DFT results

Q: What does r²SCAN+rVV10 give for the reaction Si-H* + Hf(NEtMe)4 → Si-NEtMe* + HfH(NEtMe)3 (Hf(NEtMe)4 = tetrakis(ethylmethylamido)hafnium) on dimerized Si(100)-(2×1) surface saturated with one H atom per dimer atom (supercell area of 1.18 nm²) (remark: this method missed its lab check on barriers; a higher saddle may lie on the way; an unconfirmed saddle; crowded by its periodic images)?
A: The transition-state energy relative to the adsorbed state is 1.01 eV and the apparent barrier (transition state vs. separated reactants) is 0.22 eV.